1. amorphous InGaZnO4 (cooled at 3 K/ps), O atom (bonded to 2 In and 1 Zn; 3.11 Å from the defect) at interstitial H (charge -1; as a hydroxyl; nearest metals Ga at 2.4 Å, In at 2.5 Å, Zn at 2.6 Å, In at 2.6 Å and Ga at 3.5 Å): r2SCAN (remark: such values missed their lab check; a learned potential made the glass; metals trap two of the electrons, and in HSE06 such forms are almost never as stable as charge +1; includes a lasting rearrangement of the glass) NQCC C_Q for ¹⁷O 3.01 MHz, asymmetry parameter of the nuclear quadrupole interaction 0.70